DFT results

According to rev-vdW-DF2//r2SCAN+rVV10, MoCl5 adsorbed on a full inhibitor layer of acetic acid (bound by AcOH + OH* → C2H3O2* + H2O; 3.4 per nm²) on amorphous SiO$_{2}$ with 4.1 OH per 100 Å² of surface (simulation cell cross-section 1.45 nm²) (remark: not checked against measurements; one patch of a glass that a learned potential made; the slab has a lower form) has a molecular E$_{ads}$, negative for exothermic adsorption of -0.99 eV.
At the rev-vdW-DF2//r2SCAN+rVV10 level, (2,4-dimethylpentadienyl)(ethylcyclopentadienyl)ruthenium adsorbed on a full inhibitor layer of acetylacetone (enol) (bound by Hacac → C5H7O2* + ½ H2; 2.5 per nm²) on bare (0001) face of ruthenium (simulation cell cross-section 1.57 nm²) (remark: not checked against measurements) shows a molecular E$_{ads}$, negative for exothermic adsorption of -0.86 eV.
According to rev-vdW-DF2//r2SCAN+rVV10, MoO2Cl2 adsorbed on a full inhibitor layer of aniline (bound by aniline + OH* → C6H6N* + H2O; 4.5 per nm²), less one molecule per cell, on amorphous Al$_{2}$O$_{3}$ with 7.2 OH per 100 Å² of surface (simulation cell cross-section 1.11 nm²) (remark: not checked against measurements; one patch of a glass that a learned potential made; the slab has a lower form) has a molecular E$_{ads}$, negative for exothermic adsorption of -0.40 eV.
According to r2SCAN+rVV10, MoOCl4 adsorbed on a full inhibitor layer of bis(dimethylamino)dimethylsilane (bound by SiMe2(NMe2)2 → SiC4H12N* + C2H6N*; 1.3 per nm²), less one molecule per cell, on bare (110) face of tungsten (simulation cell cross-section 1.48 nm²) (remark: not checked against measurements) has a molecular E$_{ads}$, negative for exothermic adsorption of -6.07 eV.
At the rev-vdW-DF2//r2SCAN+rVV10 level, (cyclopentadienyl)trimethoxohafnium adsorbed on AlN(0001) with three NH$_{2}$ and one NH$_{3}$ per four surface Al atoms (simulation cell cross-section 1.00 nm²) (remark: not checked against measurements; the polar slab has an unscreened field) shows a molecular E$_{ads}$, negative for exothermic adsorption of -0.65 eV.
At the optB88-vdW//r2SCAN+rVV10 level, H2 adsorbed on amorphous Si3N4 with 4.3 NH2 and 4.3 NH per nm², carrying the product of N-H* + Mo(NtBu)2(NMe2)2 → N-Mo(NtBu)2(NMe2)* + HNMe2 (2.33 nm² cell) (remark: not checked against measurements; one patch of a glass that a learned potential made; the slab has a lower form) shows a molecular E$_{ads}$, negative for exothermic adsorption of -0.12 eV.
At the RPBE//r2SCAN+rVV10 level, hexafluoroacetylacetone (enol) adsorbed on clean (100) surface of TiN (simulation cell cross-section 1.16 nm²) (remark: not checked against measurements) shows a molecular E$_{ads}$, negative for exothermic adsorption of -0.98 eV.
According to rev-vdW-DF2//r2SCAN+rVV10, MoO2Br2 adsorbed on a full inhibitor layer of (dimethylamino)trimethylsilane (bound by SiMe3(NMe2) → SiC5H14N* + ½ H2; 2.0 per nm²) on bare (110) face of molybdenum (simulation cell cross-section 1.54 nm²) (remark: not checked against measurements; the inhibitors move aside, over an unknown barrier) has a molecular E$_{ads}$, negative for exothermic adsorption of -4.40 eV.
At the RPBE//r2SCAN+rVV10 level, isopropanol adsorbed on bare Cu(111) (0.88 nm² cell) (remark: not checked against measurements) shows a molecular E$_{ads}$, negative for exothermic adsorption of 0.23 eV.
At the rev-vdW-DF2//r2SCAN+rVV10 level, MoO2Cl2 adsorbed on a full inhibitor layer of (dimethylamino)trimethylsilane (bound by SiMe3(NMe2) + H* → SiC3H9* + C2H7N; 2.7 per nm²), less one molecule per cell, on amorphous MoO3 with 4.1 OH per nm² (a model of molybdenum's native oxide) (1.46 nm² cell) (remark: not checked against measurements; one patch of a glass that a learned potential made) shows a molecular E$_{ads}$, negative for exothermic adsorption of -0.75 eV.
At the r2SCAN+rVV10 level, methoxo(methyl)bis(methylcyclopentadienyl)hafnium adsorbed on amorphous HfO$_{2}$ with 6.7 OH per 100 Å² of surface (simulation cell cross-section 1.19 nm²) (remark: not checked against measurements; one patch of a glass that a learned potential made) shows a molecular E$_{ads}$, negative for exothermic adsorption of -1.56 eV.